DFT results

At the r²SCAN+U shifted to the HSE06 gap level, MoO7P2 (P21) shows a calculated absorption onset relative to the band gap of 0.11 eV, a lowest photon energy with direct absorption coefficient α_dir ≥ 10 μm⁻¹ of 2.26 eV, an α at 589 nm (direct transitions only) of 0.58 per μm and an ideal PCE at 0.5 μm absorber thickness (direct transitions only) of 13.6 %. According to r²SCAN+rVV10 shifted to the HSE06 gap, chalcopyrite As2MgSn has a calculated absorption onset relative to the band gap of 0.11 eV, a lowest photon energy with direct absorption coefficient α_dir ≥ 10 μm⁻¹ of 2.29 eV, an α at 589 nm (direct transitions only) of 6.5 per μm and an ideal PCE at 0.5 μm absorber thickness (direct transitions only) of 29.8 %.